Calculations on zinc-site indium (InZn) in Sr-hardystonite (Sr₂ZnSi₂O₇) (1 in 4) with r²SCAN yield an energy of substitution of 2.4 eV.
Calculations on a (0 1 0)-oriented surface of orthorhombic FrPbBi (Imm2) (14.3 Å film) with r²SCAN yield an E_surf of 0.2 J/m^2.
With WC, we obtain for orthorhombic Au₂Cu (Pnma) a formation energy per atom of 0.0 eV/atom.
With mBEEF, we obtain for a neutral missing carbon atom (VC) (next to 4 Hf and 2 Ti) in tetragonal HfTi₂C₃ (I4/mmm) (30-atom cell, from the pure elements) (remark: doubtful: it includes the strain energy of another functional's geometry) a formation energy E_f of 0.9 eV.